Computed values

Compound & System & Method & Remark & Log10 of the net rate per site in s⁻¹, ignoring competing reactions (150 °C) & Log10 of the net rate per site in s⁻¹, ignoring competing reactions (250 °C) & Log10 of the net rate per site in s⁻¹, ignoring competing reactions (350 °C) \\
\hline
amorphous SiO$_2$ surface with an OH density of 4.1 nm⁻² & reaction O-H* + Ru(chd)(CO)3 → O-Ru(CO)3(chd·H)* (Ru(chd)(CO)3 = tricarbonyl(1,3-cyclohexadiene)ruthenium) at a full inhibitor layer of (dimethylamino)trimethylsilane (bound by SiMe3(NMe2) + H* → SiC3H9* + C2H7N; 2.8 per nm²), less one molecule per cell,, 1.45 nm² cell, gas at 10 Pa & transition-state theory on r2SCAN+rVV10 & not checked against measurements; one patch of a glass that a learned potential made; the product can fall back, so it assumes a further step that takes 1 s; the slab has a lower form; with estimated vibrations & -15.9 & -15.4 & -15.4 \\